formula & case & method & remark & dopant scattering potential for electrons (rms matrix element times cell volume, between states 0.96 Å⁻¹ apart and 0.43 eV from the band edge) [eV Å³] \\
\hline
GaAs (F-43m) with Sc on 1.56% of the Ga sites (3.4×10²⁰ cm⁻³) & periodic array of neutral dopants, at the undoped r2SCAN lattice, no spin-orbit coupling & LAK on r²SCAN geometries & not checked against measurements & 45 \\